DFT results

Task: estimate the RPBE-D3//r2SCAN+rVV10 result for CH4 adsorbed on fluorinated wurtzite ZnO(10-10), with 11.9 F per nm² (coverage 0.75 per nm², intact) (remark: not checked against measurements; the surface is metastable, as it has a lower form).
Answer: adsorption energy (negative if bound) -0.19 eV

Task: estimate the r2SCAN+rVV10 result for the reaction O-H* + MoO2Cl2 → O-MoO2Cl* + HCl (first ligand exchange) on Si(111), with one OH on each top Si atom (surface supercell of 1.15 nm²).
Answer: length of the new Mo-O bond in the product 1.82 Å

Q: What does LAK with a full core hole on r2SCAN geometries give for an O atom (neighbours Ga at 1.84 Å (which has 4 O), Ga at 1.92 Å (4 O), In at 2.09 Å (5 O); 2.4 Å from the defect) at an O vacancy (charge +2; the missing O was bonded to 2 In and 1 Ga; nearest metals In at 2.2 Å, In at 2.2 Å, Ga at 2.3 Å, Ga at 3.5 Å and Ga at 3.5 Å) in amorphous In-Ga oxide (In:Ga = 1:1) (remark: such values missed their lab check; a learned potential made the glass)?
A: The shift of the onset of the O K-edge absorption (relative to the same atom without the defect) is -0.22 eV and the shift of the centroid of the O K-edge absorption (relative to the same atom without the defect) is -0.21 eV.

Task: estimate the transition-state theory on ωB97M-V//r2SCAN+rVV10 result for the reaction AcOH → OAc* + H* (by O-H scission; AcOH = acetic acid) on amorphous WO₃ with an OH density of 4.1 nm⁻², as a model of native W oxide (at a gas pressure of 10 Pa, in a 1.46 nm² simulation cell) (remark: r2SCAN+rVV10 missed its lab check on sticking probabilities; a higher saddle may lie on the way; an unconfirmed saddle; one patch of a glass that a learned potential made; with estimated vibrations).
Answer: log10 of the rate constant of the reaction from the adsorbed state in s⁻¹ (250 °C) 4.8

Q: What does HSE06 on r2SCAN geometries give for an O atom (bonded to 1 In and 2 Zn; 3.49 Å from the defect) at an O vacancy (charge 0; the missing O was bonded to 4 In; nearest metals In at 1.9 Å, In at 2.0 Å, In at 2.6 Å, In at 2.6 Å and In at 3.6 Å) in amorphous InGaZnO_x (In/Ga/Zn molar ratio 3/1/1) (remark: such values missed their lab check; a learned potential made the glass)?
A: The quadrupole coupling C_Q of ¹⁷O is 2.62 MHz.

Task: estimate the harmonic transition-state theory on RPBE//rev-vdW-DF2 result for splitting of chemisorbed SiCl₂I₂ into adsorbed SiClI₂ and a chlorine adatom on Si-terminated CoSi₂(111) (remark: the reactant is unbound in this method, so this means little).
Answer: log10 of the forward rate constant in s⁻¹ (200 °C) 0.7, log10 of the forward rate constant in s⁻¹ (300 °C) 2.9 and log10 of the forward rate constant in s⁻¹ (400 °C) 4.5

Q: What does r2SCAN+rVV10 give for one Sb atom on free-standing 1L 1H-MoS₂ with a 21.8°-misoriented 5-7 tilt boundary with Mo-Mo bonds (at the first-order saddle point of the penetration path) (remark: the saddle is unconfirmed)?
A: The distance from the sheet's mid-plane is 0.57 Å, the Bader charge of Sb is 0.52 e, the Hirshfeld moment of Sb is 0.07 μB, the net spin moment is 1 μB, the shortest Sb-S distance is 2.42 Å and the shortest Sb-Mo distance is 2.56 Å.

Q: What does rev-vdW-DF2 give for MoOCl₃ on the (110) surface of molybdenum (remark: this method missed its lab check; some starts fell apart, so it may be short-lived)?
A: The adsorption energy (negative if bound) is -5.36 eV and the formation energy (against Mo(s), HCl(g), H2O(g) and H2(g)) is -5.78 eV.

Task: estimate the optB88-vdW//r2SCAN+rVV10 result for the reaction Ta(NMe2)5 → Ta(NMe2)4* + NMe2* (with one of the surface's OH pulled off it and onto the Ta, so that the unit has no bond to the surface; Ta(NMe2)5 = pentakis(dimethylamido)tantalum) on amorphous HfO₂ surface with an OH density of 6.7 nm⁻² (supercell area of 1.19 nm²) (remark: r2SCAN+rVV10 missed its lab check on barriers; a lower, reacted state exists; one patch of a glass that a learned potential made).
Answer: activation barrier (from the adsorbed state) 1.05 eV

Q: What does PBEsol give for a single Ru adatom on Cu(100) with a quarter monolayer of Cl (remark: not checked against measurements; it may sink or react before it hops; the added element's arrangement is assumed)?
A: The hopping diffusion barrier in the easiest direction is 0.652 eV.

Task: estimate the PBE0-D3(BJ)/SMD//B3LYP-D4 result for the aqueous cleavage of the Si-O bond of Si(CH3)2(CH2OC(O)(C(CH3)(=CH2)))-OCH2CH3 by acid hydrolysis with H3O⁺ (3 added explicit waters, c(etchant) = 1 mol/L, along the associative path) (remark: this method missed its lab check; the change with temperature is unreliable).
Answer: log10 of the Eyring rate per bond in s⁻¹ (80 °C, 1 mol/L of etchant) 0.9 and log10 of the Eyring rate per bond in s⁻¹ (160 °C, 1 mol/L of etchant) 1.2

Q: What does scalar-relativistic CCSD(T) give for a pair of neutral Be and Lu atoms in vacuum (lowest state found, E(AB) − E(A) − E(B)) (remark: not checked against measurements; less sure, as one determinant describes the pair poorly)?
A: The interaction energy (1.3 Å apart) is 12.23 eV, the interaction energy (1.4 Å apart) is 8.899 eV, the interaction energy (1.5 Å apart) is 6.685 eV and the interaction energy (1.6 Å apart) is 5.136 eV.

Task: estimate the transition-state theory on optB88-vdW//r2SCAN+rVV10 result for the reaction O-H* + HfCp2Me2 → O-Hf(C5H5)2Me* + CH4 (HfCp2Me2 = bis(cyclopentadienyl)dimethylhafnium) at a full inhibitor layer of acetic acid (bound by AcOH + OH* → C2H3O2* + H2O; 3.4 per nm²), less one molecule per cell, on amorphous SiO₂ surface with an OH density of 4.1 nm⁻² (at a gas pressure of 10 Pa, in a 1.45 nm² simulation cell) (remark: not checked against measurements; one patch of a glass that a learned potential made; the slab has a lower form; with estimated vibrations).
Answer: Arrhenius activation energy of the reaction from the adsorbed state (250 °C) 0.61 eV, log10 of the rate constant of the reaction from the adsorbed state in s⁻¹ (250 °C) 6.3, log10 of the reverse rate constant in s⁻¹ (250 °C) -8.1 and log10 of the reaction probability per collision (250 °C) -2.7

Q: What does LDA give for (Pb, F) co-doped anatase TiO₂ (1 Pb_Ti + 2 F_O in 8 f.u.) (most stable configuration found, cell and ions fully relaxed, P-42m symmetry, ideal anatase axes (a ≤ b), single-domain response at fixed strain, T = 0 K) (remark: the same calculation in r2SCAN+rVV10 missed its lab check)?
A: The permittivity between fields of ±1 MV/cm (along b) is 41.8, the polarization induced by 1 MV/cm (along b) is 3.61 μC/cm² and the energy density stored at 1 MV/cm (along b) is 1.79 J/cm³.

Task: estimate the LC-ωPBE-D3(BJ)/SMD//B3LYP-D4 result for the aqueous cleavage of the Al-O bond of Al(OH)2(H2O)-OAl(OH)2(H2O) (a cluster model of Al2O3) by H2O2 (keeping its O-O bond) (3 further explicit waters, etchant at 1 mol/L, a path on which the metal first binds the new group) (remark: this method missed its lab check; the metal has fewer neighbors than in many solids, so may react far more easily than its film; the metal may hold too few waters; ωB97M-V's barriers on metals are below measured ones; forms with a further bridge, which can be much lower, were left out).
Answer: Gibbs energy barrier at 25 °C (largest rise from the reactants or any minimum reached first) 55.3 kJ/mol and log10 of the Eyring rate per bond in s⁻¹ (25 °C, 1 mol/L of etchant) 3.1

Q: What does r2SCAN+rVV10 give for polar orthorhombic (Pca21) Hf0.5Zr0.5O2 ((111) film at +3% biaxial strain, one quasi-random Hf16Zr16O64 cell)?
A: The mean Born effective charge of Hf is 5.24 e, the mean Born effective charge of Zr is 5.32 e and the mean Born effective charge of O is -2.64 e.

Task: estimate the transition-state theory on optB88-vdW//r2SCAN+rVV10 result for the reaction MoCl5 → MoCl5* (between the inhibitors) at a full inhibitor layer of 1-hexyne (bound by BuCCH → C6H9* + ½ H2; 5.6 per nm²) on clean TiN(100) (at a gas pressure of 10 Pa, in a 1.78 nm² simulation cell) (remark: not checked against measurements; from a constrained structure, not a true saddle; other bonds change too; the adsorbed precursor is ionized, so this holds only at about one per cell; the inhibitors move aside, over an unknown barrier; the product can fall back, so it assumes a further step that takes 1 s; the top may be a constrained point on the way into the layer; with estimated vibrations).
Answer: log10 of the net rate per site in s⁻¹, ignoring competing reactions (250 °C) -1.5, log10 of the net rate per site in s⁻¹, ignoring competing reactions (400 °C) -1.4 and log10 of the net rate per site in s⁻¹, ignoring competing reactions (550 °C) -2.3

Task: estimate the r²SCAN result for the Σ3 (55-1)/(117)[1-10] asymmetric tilt grain boundary in fluorite NiSi2.
Answer: radius of the largest interstitial hole, to the nearest nucleus 2.46 Å

Task: estimate the transition-state theory on r2SCAN+rVV10 result for one HCl molecule in Si₄O₅N₂ in the amorphous state (closest guest–host pair H···O at 1.55 Å, in one cell's bottleneck, bounded by a ring of 7 Si, 3 N and 4 O and centred 2.14 Å from the nearest atom of the glass without the guest) (remark: not checked against measurements; a learned potential made the glass; for the intact gas, which may also react with the glass; a lower path may be missing; the top is approximate, as no saddle converged; uncertain by an order of magnitude or more; a real film may be far more permeable).
Answer: log10 of the permeability in mol/(m s Pa) (that cell's, dilute gas, 25 °C) -63.0, log10 of the permeability in mol/(m s Pa) (that cell's, dilute gas, 200 °C) -45.6, log10 of the permeability in mol/(m s Pa) (that cell's, dilute gas, 400 °C) -36.7 and log10 of the permeability in mol/(m s Pa) (that cell's, dilute gas, 900 °C) -27.7

Q: What does scalar-relativistic r2SCAN give for a pair of neutral Mn and Sn atoms in vacuum (μ < 0 if Sn is δ−, lowest-energy electronic solution found)?
A: The dipole moment (1.3 Å apart) is -1.16 D, the dipole moment (1.4 Å apart) is 0.11 D, the dipole moment (1.5 Å apart) is -0.34 D, the dipole moment (1.6 Å apart) is -0.62 D, the dipole moment (1.8 Å apart) is -1.31 D and the dipole moment (2 Å apart) is -1.97 D.

Task: estimate the r²SCAN result for an O atom (bonded to 2 In and 2 Zn; 3.76 Å from the defect) at an O vacancy holding two H (charge +2; as one H on metal and a hydroxyl; the missing O was bonded to 1 In and 3 Zn; nearest metals Zn at 1.8 Å, In at 2.0 Å, Zn at 2.4 Å, Zn at 2.4 Å and In at 3.6 Å) in amorphous InGaZnO_x (In/Ga/Zn molar ratio 5/1/6) (remark: not checked against measurements; a learned potential made the glass; includes a lasting rearrangement of the glass; without the cell's charged background, about 0.2 eV higher per unit of positive charge; with the core hole its sign may differ).
Answer: initial-state O 1s binding-energy shift (relative to its element's mean in the defect-free film) 0.11 eV and initial-state O 1s binding-energy shift (relative to the same atom without the defect) 0.04 eV

Q: What does ωB97X-D3(BJ) give for the gas-phase protolysis SiH2Cl2 + H2O2 → SiH2ClOOH + HCl?
A: The Si-O distance (new bond in the first product) is 1.67 Å, the Si-O Mayer bond order (new bond in the first product) is 1.18, the Hirshfeld charge on the Si in the first product is 0.40 e, the H-Cl distance (new bond in the second product) is 1.28 Å and the H-Cl Mayer bond order (new bond in the second product) is 0.99.

Q: What does HSE06 on r2SCAN+rVV10 geometries give for rutile-phase TiO₂ containing 1 Al in place of Ti and 1 F in place of O per 8 formula units (fully strained (110) epilayer on IrO₂, lowest-energy configuration sampled, SG Cm) (remark: not checked against measurements)?
A: The calculated band gap is 3.8 eV.

Q: What does r2SCAN+rVV10 with HSE06 band edges + a hydrogenic model with r2SCAN's band mass give for the point defect Cl_Te in alpha-germanium telluride (R3m, rhombohedral) (remark: spin-orbit coupling matters here, and is left out; this method missed its lab check)?
A: The transition level above valence band (+1/0) is 0.72 eV and the transition level below conduction band (+1/0) is 0.00 eV.

Q: What does transition-state theory on optB88-vdW//r2SCAN+rVV10 give for the reaction O-H* + Hf(NO3)4 → O-Hf(NO3)3* + HNO3 on amorphous Al2O3 with 7.2 OH per nm² (1.11 nm² cell, gas at 10 Pa) (remark: r2SCAN+rVV10 missed its lab check on sticking probabilities; includes a surface proton's move; one patch of a glass that a learned potential made; other bonds change too; the slab has a lower form)?
A: The log10 of the net rate per site in s⁻¹, ignoring competing reactions (150 °C) is 1.1, the log10 of the net rate per site in s⁻¹, ignoring competing reactions (250 °C) is 3.6, the log10 of the net rate per site in s⁻¹, ignoring competing reactions (350 °C) is 4.0 and the log10 of the net rate per site in s⁻¹, ignoring competing reactions (450 °C) is 4.0.

Q: What does DD-r2SCAN give for the v_Ge–Fᵢ pair in zinc blende SiGe (atomically ordered alloy, net magnetization 0 μB/cell (q = +1), 1 μB/cell (q = 0)) (remark: the same atoms are lower as another defect; one charge is never the lowest (negative U); such values missed their lab check)?
A: The relaxation energy (charge +1, from the geometry of charge 0) is 0.14 eV, the Huang Rhys factor (charge +1, from the geometry of charge 0) is 10, the effective phonon energy (charge +1, along the +1/0 configuration coordinate) is 14 meV, the relaxation energy (charge 0, from the geometry of charge +1) is 0.15 eV, the Huang Rhys factor (charge 0, from the geometry of charge +1) is 10 and the effective phonon energy (charge 0, along the +1/0 configuration coordinate) is 15 meV.

Task: estimate the r2SCAN-D4/SMD//B3LYP-D4 with 12 explicit outer waters result for C₂H₃O₂⁻ binding to [Cu(H₂O)₄]⁺ in water to give [Cu(C₂H₃O₂)(H₂O)] with release of 3 H₂O (ligand, in any protonation state: acetate) (remark: the same calculation in ωB97M-V/SMD missed its lab check; the method's mean absolute error on like measurements is 1.9 log units).
Answer: log10 of the binding constant at 25 °C 3.2

Q: What does a collision-limit estimate on CCSD(T)//PBE0-D3(BJ) give for the gas-phase reaction ZrPh(OMe)3 → Zr(OMe)3 + Ph (remark: not checked against measurements)?
A: The log10 of an upper bound on the high-pressure rate constant in s⁻¹ (200 °C) is -18.4, the log10 of an upper bound on the high-pressure rate constant in s⁻¹ (300 °C) is -11.7 and the log10 of an upper bound on the high-pressure rate constant in s⁻¹ (400 °C) is -7.1.

Task: estimate the r2SCAN with semicore states result for an O atom (bonded to 1 In and 2 Ga at 1.81 to 2.12 Å) in amorphous InGaZnO_x (In/Ga/Zn molar ratio 2/2/1) (pristine structure from quench run 2) (remark: such values missed their lab check; a learned potential made the glass).
Answer: quadrupole coupling C_Q of ¹⁷O -4.23 MHz

Q: What does r2SCAN-D4//ωB97X-D3(BJ) give for SnH₂(NCO)⁻ formation by electron attachment to gas-phase SnH₃(NCO) with loss of a neutral hydrogen atom (remark: not checked against measurements)?
A: The thermochemical threshold energy at 0 K is 0.43 eV.

Q: What does transition-state theory with Eckart tunneling on ωB97M-V//ωB97X-D3(BJ) give for the ligand redistribution WCl₅(g) + SiH₂Cl₂(g) → WHCl₄(g) + SiHCl₃(g) (remark: not checked against measurements; strong spin-orbit coupling is left out)?
A: The log10 of the reaction probability per collision (100 °C, high-pressure limit) is -13.6, the log10 of the reaction probability per collision (200 °C, high-pressure limit) is -12.0, the log10 of the reaction probability per collision (300 °C, high-pressure limit) is -10.8 and the log10 of the reaction probability per collision (400 °C, high-pressure limit) is -10.1.

Q: What does HSE06 on r2SCAN geometries give for a Ga atom (neighbours O at 1.83, 1.86 and 1.97 Å; nearest metal Zn at 2.68 Å; 1.58 Å from the defect) with the most spin in its sphere at an O vacancy (charge +1; the missing O was bonded to 1 Ga and 2 Zn; nearest metals Ga at 1.6 Å, Zn at 1.8 Å, Zn at 2.3 Å, Ga at 3.1 Å and Ga at 3.5 Å) in amorphous gallium-zinc oxide (1:1 Ga:Zn) (remark: not checked against measurements; a learned potential made the glass; this method's Ga and In couplings were 30 to 70% too small in two measured radicals; the isotropic part lacks core polarization; this form is never the stable one in HSE06)?
A: The isotropic ⁶⁹Ga hyperfine coupling is 2112 MHz, the principal ⁶⁹Ga hyperfine value (smallest in size) is 2033 MHz, the principal ⁶⁹Ga hyperfine value (middle in size) is 2033 MHz and the principal ⁶⁹Ga hyperfine value (largest in size) is 2270 MHz.